Calculations on CaBeOsO$_{5}$ in C2/c with r²SCAN yield a first-neighbor distance r(Be–O) of 1.63 Å, a first-neighbor distance r(Os–O) of 1.89 Å and a first-neighbor distance r(Ca–O) of 2.28 Å. Calculations on Ba$_{2}$Pt$_{4}$Ga$_{3}$Sb in P$\bar{4}$m2 with r²SCAN yield a first-neighbor distance r(Pt–Ga) of 2.59 Å, a first-neighbor distance r(Pt–Sb) of 2.66 Å and a first-neighbor distance r(Ba–Pt) of 3.38 Å. With r²SCAN, we obtain for Zr$_{3}$Ni$_{2}$PtAl$_{3}$ in P$\bar{6}$2m a first-neighbor distance r(Ni–Al) of 2.52 Å, a first-neighbor distance r(Pt–Al) of 2.58 Å and a first-neighbor distance r(Zr–Ni) of 2.78 Å. With r²SCAN, we obtain for Ti$_{2}$V$_{3}$Al$_{2}$ in C2/m a nearest-neighbour V–V distance of 2.54 Å, a first-neighbor distance r(Ti–V) of 2.66 Å and a first-neighbor distance r(V–Al) of 2.73 Å.